Calculated properties

At the WC level, Li3SI (R3) shows an electron band mass of 0.35 m_0. At the DFT-PBEsol level, GaAlCu6 (Pmm2) (at a pressure of 10 GPa) shows a V/N of 11.3 Å3/atom. At the PBE+U level, Cu2ZnSnO4 (P-3m1) (-2.4% biaxial strain in the (0001) plane) (remark: doubtful: the smearing may have much effect on the result) shows a DOS near EF (about ±0.2 eV) of 0.577 states/eV per atom and a largest on-site spin moment of 0.000 μB. According to SCAN, Al3In2Sc3N8 (Cm) (under biaxial strain of +2.25% in the (010) plane, other dimensions fixed) has a hole effective mass (harmonic mean over directions) of 0.502 m_0. At the DFT-PBE level, In4O4TeSe (Cmmm) (with the lattice vectors of Bi4O4TeSe) shows a DOS near EF (about ±0.2 eV) of 0.292 states/eV per atom. According to Stillinger-Weber (force field), Hg2CdTe3 (C222) has a V/N of 33.8 Å3/atom. According to DFT-PBEsol, a two-dimensional crystal of CrOCl has a unit cell dimension a of 3.160 angstrom, a b of 3.833 angstrom, a mean nearest-neighbour (NN) spacing of 2.079 angstrom and a vertical distance between the top and bottom atoms of 5.041 angstrom. At the GFN1-xTB (tight binding) level, a two-dimensional crystal of MoSe2 (in-plane uniaxial ε = -1.2%, ⊥ shortest lattice translation) shows a lowest zone-centre optic mode frequency (negative when imaginary) of 140.1 cm^-1. According to DFT-r2SCAN, MnFe (P-6m2) has a unit cell dimension a of 2.449 angstrom, a length of lattice vector c of 3.896 angstrom, a ρ of 9.089 g/cm3 and a mean nearest-neighbour (NN) spacing of 2.407 angstrom. At the rSCAN level, Na2GeS3 (Cmc21) shows a hole effective mass (harmonic mean over directions) of 1.349 m_0. At the DFT-r2SCAN level, Nb2ZrCoO8 (P2) shows a largest on-site spin moment of 2.700 μB. At the DFT-PBEsol level, MgPbSeTe (R3m) (remark: without LO-TO splitting) shows a top zone-centre optical mode of 201 cm^-1. According to MACE-MPA-0 (machine-learned potential), Pd4GeSi3 (Pm) (+1% uniaxial strain along [100]) has a V/N of 15.1 Å3/atom. According to DFT-PBE, CuBiOTe (P4/nmm) (+1% biaxial strain in the (001) plane, other dimensions held) (remark: doubtful) has a DOS near EF (about ±0.2 eV) of 0.105 states/eV per atom. According to DFT-PBE, Mo2Nb (I4/mmm) has a lowest zone-centre optic mode frequency (negative when imaginary) of 189.1 cm^-1. According to LDA (VWN), a sheet of GeSSe (remark: doubtful: the gap is so narrow that the bands may be crossed or inverted) has a computed band gap Eg of 0.02 eV.